Computed values

Task: estimate the DFT (r2SCAN) result for the (210) surface of Na3OCl (Pm-3m) (ending in NaCl over Na2O, from the bulk band edges).
Answer: E_vac − E_VBM 4.45 eV

Q: What does hybrid DFT (HSE06) give for a low cordierite Mg2Al4Si5O18(110) slab (terminated by half a plane of Al2Si2, with 4 O beneath, from the bulk band edges)?
A: The E_vac − E_VBM is 8.32 eV.

Task: estimate the DFT (r2SCAN) result for an α-NaFeO2-type SrHfN2(10-11) slab (terminated by half a plane of Sr, with N beneath, from the bulk band edges) (remark: The ionisation energy lies outside the usual range, so it may be wrong).
Answer: E_vac − E_VBM 1.76 eV

Q: What does hybrid DFT (HSE06) give for an Au1 Ba1 Sc1 Te3(10-1) slab (P21/m, monoclinic) (Ba-terminated, with Te beneath, from the bulk band edges)?
A: The E_vac − E_VBM is 2.83 eV.

Q: What does r2SCAN+rVV10 give for a Cd2 Se3 Te1 Zn2(11-1) slab (C2, monoclinic) (CdSe-terminated, with ZnSe beneath, from the bulk band edges)?
A: The E_vac − E_VBM is 5.73 eV.

Q: What does hybrid DFT (HSE06) give for an A-site-ordered perovskite CaCu3Mn4O12(310) slab (O-terminated, with CuMn2 (out of Cu2Mn2) and O beneath, from the bulk band edges)?
A: The E_vac − E_VBM is 6.18 eV.

Task: estimate the r2SCAN+rVV10 result for a C16H12N2O5Pb(021) slab (C2/c, monoclinic) (terminated by H (out of PbOH2), with H (out of CH), CH (out of C2H4), C (out of C2O), half a plane of C, CH, H, CO (out of C2O), CH3 (out of C2H4), C, CH, C (out of CH), C2N, PbOH (out of PbOH2) and N beneath, from the bulk band edges).
Answer: E_vac − E_VBM 4.84 eV

Q: What does hybrid DFT (HSE06) give for a NaBr·2H2O(001) slab (P21/c, monoclinic) (Na-terminated, with H beneath, from the bulk band edges)?
A: The E_vac − E_VBM is 7.74 eV.

Task: estimate the hybrid DFT (HSE06) result for a Ca5 Cu1 O6(111) slab (C2/m, monoclinic) (Ca2O2-terminated, with CaCuO2 beneath, from the bulk band edges).
Answer: E_vac − E_VBM 4.48 eV

Q: What does r2SCAN+rVV10 give for a Be1 Cu2 Ge1 Te4(110) slab (I-4, tetragonal) (CuBeTe2-terminated, with CuGeTe2 beneath, from the bulk band edges)?
A: The E_vac − E_VBM is 5.26 eV.

Q: What does hybrid DFT (HSE06) give for a MgAgAs-type TiPtGe(111) slab (Ti-terminated, with Pt beneath, from the bulk band edges)?
A: The E_vac − E_VBM is 4.17 eV.

Task: estimate the hybrid DFT (HSE06) result for a Ba1 Cr2 La2 O9 Ti1(111) slab (Cmmm, orthorhombic) (terminated by O (out of BaTiO), with half a plane of O, LaCr (out of LaCrO) and 2 O beneath, from the bulk band edges).
Answer: E_vac − E_VBM 6.10 eV

Q: What does DFT (r2SCAN) give for the (112) surface of Zr3SiO8 (I-42m) (ending in O over O and 2 O, from the bulk band edges)?
A: The E_vac − E_VBM is 7.35 eV.

Task: estimate the hybrid DFT (HSE06) result for a K3 Sb1 Se3(110) slab (P213, cubic) (K-terminated, with Se and 2 Se beneath, from the bulk band edges).
Answer: E_vac − E_VBM 3.85 eV

Task: estimate the hybrid DFT (HSE06) result for an Al1 B1 Cu2 S4(102) slab (I-4, tetragonal) (S-terminated, with Cu2AlBS2 beneath, from the bulk band edges).
Answer: E_vac − E_VBM 6.33 eV

Q: What does DFT (r2SCAN) give for the (001) surface plane of rooseveltite (BiAsO4) (O-terminated, with 2 O beneath, from the bulk band edges)?
A: The E_vac − E_VBM is 8.14 eV.

Q: What does r2SCAN+rVV10 give for the (331) surface of vacancy-ordered double perovskite Rb2ZrCl6 (Fm-3m) (ending in 2 Cl (out of RbCl3) over RbCl (out of RbCl3) and Zr, from the bulk band edges)?
A: The E_vac − E_VBM is 7.54 eV.

Task: estimate the r2SCAN+rVV10 result for an orthorhombic Bi2Se3(201) slab (Se-terminated, with Bi beneath, from the bulk band edges).
Answer: E_vac − E_VBM 5.45 eV

Q: What does hybrid DFT (HSE06) give for a Ba1 Mg2 P2(10-11) slab (P-3m1, trigonal) (Mg-terminated, with P beneath, from the bulk band edges)?
A: The E_vac − E_VBM is 3.92 eV.

Task: estimate the hybrid DFT (HSE06) result for a Cu2 S2 Se2 Si1 Zn1(010) slab (Fmm2, orthorhombic) (terminated by half a plane of Cu, with Se beneath, from the bulk band edges).
Answer: E_vac − E_VBM 6.00 eV

Q: What does hybrid DFT (HSE06) give for a melilite-type Ba2ZnGe2O7(100) slab (O-terminated, with Ba beneath, from the bulk band edges)?
A: The E_vac − E_VBM is 7.60 eV.

Task: estimate the hybrid DFT (HSE06) result for the (011) surface of Sr5Zr3F22 (P21212) (ending in 2 F over F and F, from the bulk band edges).
Answer: E_vac − E_VBM 9.97 eV

Q: What does r2SCAN+U give for a Cr1 O8 P2 Sr1 Zn1(-111) slab (P-1, triclinic) (terminated by Zn (out of ZnO), with O (out of ZnO) and O beneath, from the bulk band edges)?
A: The E_vac − E_VBM is 4.50 eV.

Q: What does hybrid DFT (HSE06) give for a MnAlCrO4 spinel(001) slab (Imma, orthorhombic) (terminated by half a plane of Mn, with 2 O and 2 Cr beneath, from the bulk band edges)?
A: The E_vac − E_VBM is 5.12 eV.